DFT results

* MgSeO4 (Cmcm): r2SCAN shear modulus 47 GPa, E-modulus 115 GPa
* MoNbSi (P-62m): r2SCAN ρ_calc 7.81 g/cc, energy relative to the most stable decomposition products -29 meV/atom, cohesive energy of the solid 6.16 eV atom⁻¹, N(EF) 0.37 per eV per atom
* BaPaHfSiN3 (Cmcm): r2SCAN+rVV10 ΔHf -1.52 eV atom⁻¹
* AlInLiSbN4 (Pc): r2SCAN+rVV10 volume 12.8 Å³ per atom
* ZnSrNaSiC6 (P-3m1): r2SCAN compression modulus 90 GPa
* Ba3Hf2O8 (C2/m): HSE06 theoretical energy band gap 5.02 eV
* K2Cu3Ni6O18 (Cmcm): r2SCAN ΔHf -0.94 eV atom⁻¹
* (110)-oriented ReMo2Si surface (P4_2/mmc): RPBE non-dissociative N2 adsorption energy with the RPBE functional -0.33 eV
* LiAl2SbTe2 (I-4m2): r2SCAN+rVV10 ρ_calc 4.13 g/cc, energy relative to the most stable decomposition products 17 meV/atom, cohesive energy of the solid 3.43 eV atom⁻¹
* Co7CuAs16O48 (C2/m): r2SCAN+U volume 9.9 Å³ per atom
* ZnHg3S4 (I-42m): HSE06 magnetic moment per atom 0.00 Bohr magnetons per atom
* W6Cu6BiBa11O36 (P1): r2SCAN+U shear modulus 51 GPa, E-modulus 134 GPa
* Hf6C2N5 (C2/m): r2SCAN ρ_calc 12.69 g/cc, energy relative to the most stable decomposition products 238 meV/atom, cohesive energy of the solid 7.44 eV atom⁻¹, N(EF) 0.21 per eV per atom
* Zn24S23 (Pm), neutral V_Zn: LDA change in total cell magnetization due to one vacancy 0.00 Bohr magnetons
* Al4Sb2Te2Se (Cc), Mg_Al: the study of a defect (r2SCAN+rVV10, against HSE06's band edges) ΔHf of the defect at EF = E_VBM + Eg/2 in its most favorable growth limit 0.37 eV
* Be2YbN2 (I4/mcm): HSE06 theoretical energy band gap 1.49 eV
* Al3AgAsPS2 (Pmc2_1): derived from a search for surface states (r2SCAN) fraction of the bulk semilocal band gap retained at the surface 100 %
* HfULu2O8 (I-4): HSE06 volume 11.8 Å³ per atom
* BiTc3Zr4Ba (P4/nmm): r2SCAN shear modulus 37 GPa, E-modulus 92 GPa
* GaCsTe2 (I4/mcm): r2SCAN+rVV10, harmonic minimum optical phonon frequency at q = 0 (r2SCAN, imaginary given as negative) 44 cm⁻¹, r2SCAN wavenumber of the highest optical mode at Γ excluding the non-analytical term 225 cm⁻¹, min. cell-doubling phonon freq. (r2SCAN, imaginary as negative) 27 cm⁻¹, largest-magnitude imaginary frequency in the r2SCAN phonon spectrum (shown as negative, 0 if none) 0 cm⁻¹, highest lattice vibrational frequency from the r2SCAN meta-GGA 227 cm⁻¹, avg. phonon freq. (DFT, r2SCAN) 103 cm⁻¹
* ReBiCaO6 (P-42_1m): r2SCAN volume 15.4 Å³ per atom
* orthorhombic lithium selenoindate: r2SCAN+rVV10 theoretical energy band gap 2.17 eV; vs experimental value: band gap 2.86 eV
* SrCaC2O6 (Pmc2_1): r2SCAN ρ_calc 3.34 g/cc, energy relative to the most stable decomposition products 3 meV/atom, cohesive energy of the solid 6.06 eV atom⁻¹
* InAuPd2 (I4/mmm): r2SCAN volume 16.7 Å³ per atom